{"formula": "Mo₃Si₄", "sg": "I4/mmm", "xc": "r2SCAN meta-GGA", "net spin moment [Bohr magnetons per atom]": 0.00}